formula & symmetry & case & functional & remark & result \\
\hline
HfTiCoIn & P4mm & +2% uniaxial strain along [110] & SOGGA & - & magnetic moment 0.00 μB/atom \\
ZnBi2Te & R3m & - & rev-vdW-DF2 & without LO-TO splitting & highest zone-center phonon 171 cm-1 \\
Ir$_2$Cu$_5$ & R$\bar{3}$m & - & DFT (LDA) & - & density of states within about 0.2 eV of the Fermi level 0.540 states/eV per atom \\
Tl$_2$Ni$_3$Se$_4$ & Fmmm & under +2.4% shear between [010] and [100] & HSE12 & - & calculated band gap 1.24 eV \\
SbS & F-43m & - & rVV10 & - & density of states within about 0.2 eV of the Fermi level 0.709 states/eV per atom; mean Fermi velocity 6.194 10⁵ m/s; energy relative to the P-3m1 structure 478.2 meV/atom \\
cyclododecasulfur (S) & - & pressure: 4.5 GPa & HSE06+D3(BJ) & - & calculated smallest direct gap 2.874 eV \\
C4H12AgN2O6 & C2/c, monoclinic & - & r2SCAN+D3(BJ) & - & density of states within about 0.4 eV of the Fermi level 0.108 states/eV per atom; shear modulus (Hill average) 11.99 GPa; Young's modulus (Hill average) 31.12 GPa; Poisson's ratio (Hill average) 0.298 \\
YRu$_2$NiGa$_4$ & R$\bar{3}$m & at the lattice parameters of YCo$_2$NiGa$_4$ & DFT-PBEsol & - & bulk modulus 175 GPa \\
GaSb$_2$Se & R3m & under +1.8% shear between [0001] and [11$\bar{2}$0] & vdW-DF-cx & - & density of states within about 0.2 eV of the Fermi level 0.427 states/eV per atom; mean Fermi velocity 6.317 10⁵ m/s; energy relative to the unstrained cell 0.019 meV/atom; shear stress 0.064 GPa \\
Hf4Se3S & C2 & - & DFT (r2SCAN) & - & volume 18.8 Å³/atom \\
Fe$_3$Co$_5$Pd$_2$ & P3m1 & - & EAM (force field) & - & elastic constant C44 45.62 GPa; Poisson's ratio (Hill average) 0.360; longitudinal speed of sound in a polycrystal 4.932 km/s; transverse speed of sound in a polycrystal 2.303 km/s; elastic Debye temperature 336.1 K \\
Sc$_5$Ag$_4$Zn & P4/mmm & -4.5% strain along the [110] axis, no transverse cell relaxation & DFT (LDA) & - & density of states within about 0.2 eV of the Fermi level 0.911 states/eV per atom \\